{"formula": "monoclinic HfO2", "sg": "P21/c", "case": "La on Hf's site next to Sc on Hf's site", "xc": "HSE", "remark": "the host may rearrange around La_Hf–Sc_Hf(0)", "transition level above valence band (0/-2) [eV]": 1.33, "transition level below conduction band (0/-2) [eV]": 4.36}
{"formula": "tetragonal tribarium silicate (Ba₃SiO₅)", "sg": "I4/mcm, no. 140", "case": "(101) slab, outermost layer a half-occupied layer of O, subsurface O and Ba", "xc": "r²SCAN", "outer atoms move out from slab middle (O) [Å]": -0.36}
{"formula": "Na2Ta4O11", "sg": "R-3c", "case": "(11-20) surface, ending in 2 O (out of TaO2) over half a plane of O, 2 Ta, 2 O, Ta (out of TaO2) and 2 O, from the bulk band edges", "xc": "HSE", "ionization potential [eV]": 8.4}
{"formula": "alpha-arsenic tritelluride", "case": "native As interstitial (Asᵢ), at the chemical potential limit most favorable to the defect", "xc": "r²SCAN+rVV10 with HSE06 band edges", "remark": "further charges may be stable; From another starting structure this defect rearranged the whole cell, so a lower form exists, its energies are upper limits, and its levels may be wrong", "formation energy with Fermi level at valence band top (charge +3) [eV]": 0.51, "formation energy with Fermi level at valence band top (charge +2) [eV]": 1.03, "formation energy with Fermi level at valence band top (charge +1) [eV]": 1.39}
{"formula": "triclinic antimony thiophosphate (SbPS₄)", "sg": "P1̄, no. 2", "case": "As substitutional on S (As_S), lattice site 2i, frac. coords [0.2, 0.87, 0.75]", "xc": "r²SCAN+rVV10 with HSE06 band edges", "unpaired electrons (charge +1)": 0.00, "unpaired electrons (charge 0)": 1, "unpaired electrons (charge -1)": 0.00}
{"formula": "Nd2Ni2In", "sg": "P4/mbm", "case": "(100) surface, ending in Nd over Ni", "xc": "r²SCAN", "tensile surface stress averaged over directions [N/m]": 1.0}
{"formula": "Ba5Bi2O10", "sg": "Cc", "xc": "r²SCAN", "formation energy [eV per atom]": -2.2}
{"formula": "triclinic AgP₁₅", "sg": "P1̄, no. 2", "case": "As substitutional on P (As_P), 2i site at (0.37, 0.55, 0.63), under the growth conditions most favorable for the defect", "xc": "r²SCAN+rVV10 with HSE06 band edges", "formation energy with Fermi level in mid gap [eV]": 0.03}